| compound | symmetry | system | method | remark | result |
|---|---|---|---|---|---|
| cubic iridium | Fm-3m | cleavage along a (111) plane doped with Bi at Ir sites, Bi areal density 3.91 nm⁻², i.e. 1 per 4 in-plane primitive cells, uncharged cell, interlayer spacing 2.22 Å at the cut | RPBE on rescaled r2SCAN geometries | not checked against measurements | ideal work of separation to form two relaxed surfaces 2.06 J m-2 |
| CuAu | P4/mmm | cleavage on the (110) plane, L10 structure, cut between atomic planes 1.42 Å apart, with Cu outermost on one side and Au on the other | PBEsol on rescaled r2SCAN geometries | not checked against measurements | Griffith work of fracture after relaxation in a 1×1 in-plane cell (both fracture surfaces together) 3.00 J m-2; rigid decohesion energy (sum over both surfaces, no relaxation) 3.21 J m-2; σ<sub>max</sub> of the rigid traction–separation curve (estimated at the r²SCAN peak position) 19.5 GPa |
| cubic BeCu | Pm-3m | cleavage along the (100) plane, cleavage between adjacent Cu and Be planes spaced 1.34 Å apart | PBEsol on rescaled r2SCAN geometries | not checked against measurements | Griffith work of fracture after relaxation in a 1×1 in-plane cell (both fracture surfaces together) 4.36 J m-2; rigid decohesion energy (sum over both surfaces, no relaxation) 4.51 J m-2; σ<sub>max</sub> of the rigid traction–separation curve (estimated at the r²SCAN peak position) 25.9 GPa |
| orthorhombic elemental phosphorus | Cmce | cleavage along the (001) plane, black-phosphorus-type structure, axes a < c < b, with a stepped cut in a cell of 3.30 × 10.68 Å | optB88-vdW on rescaled r2SCAN+rVV10 geometries | not checked against measurements | relaxed work of separation (both faces together, for the lowest structure found in r2SCAN+rVV10) 0.951 J/m² |
| cubic lithium fluoride | Fm-3m | cleavage along the (211) plane, 5.64 Å × 6.91 Å simulation cell, separated along a stepped cut | PBEsol on rescaled r2SCAN geometries | not checked against measurements; the clean faces are a reconstruction, which may need heat to form | relaxed work of separation W<sub>sep</sub> for the lowest-energy structure found with r2SCAN (both surfaces combined) 1.433 J m-2 |
| cubic carbon | Fd-3m | cleavage along the (311) plane, cut across the 0.80 Å interlayer gap | HSE06 on r2SCAN geometries | not checked against measurements | Griffith work of fracture after relaxation in a 1×1 in-plane cell (both fracture surfaces together) 13.78 J m-2 |
| tetragonal zirconium trialuminide | I4/mmm | cleavage along the (001) plane, D0₂₃, split across a 2.14 Å layer spacing into faces carrying 1 and 2 outermost Al atoms per cell | RPBE on rescaled r2SCAN geometries | not checked against measurements; may be of another magnetic state | Griffith work of fracture after relaxation in a 1×1 in-plane cell (both fracture surfaces together) 2.93 J m-2; rigid decohesion energy (sum over both surfaces, no relaxation) 2.98 J m-2; σ<sub>max</sub> of the rigid traction–separation curve (estimated at the r²SCAN peak position) 18.8 GPa |
| hexagonal carborundum | P6<sub>3</sub>mc | cleavage along the (0001) plane, wurtzite, cleaved between planes 1.90 Å apart, Si-terminated on one face and C-terminated on the other | HSE06 on r2SCAN geometries | not checked against measurements; may depend on the slab's thickness | Griffith work of fracture after relaxation in a 1×1 in-plane cell (both fracture surfaces together) 7.33 J m-2 |